{"compound": "Zn2SSe", "space_group": "R3m", "method": "DFT (r2SCAN)", "lattice parameter a [Å]": 3.905, "c [Å]": 38.40, "D_calc [g/cm^3]": 4.751, "mean NN distance [Å]": 2.364}
{"compound": "trigonal TaWMo3P5", "space_group": "P3m1, trigonal", "method": "DFT (PBEsol)", "lattice parameter a [Å]": 3.218, "c [Å]": 16.04, "D_calc [g/cm^3]": 9.319, "mean NN distance [Å]": 2.448}